Simulation summary

MACE-MPA-0+D3(BJ) (machine-learned potential) predicts that BaSrHfZrO6 (P4/nmm, #129) (remark: doubtful: the cell and its end members may not have kept one structure) has a ΔH_mix relative to BaSrHf2O6 (P4/mmm) and BaSrZr2O6 (P4/mmm) of 0.508 meV atom⁻¹.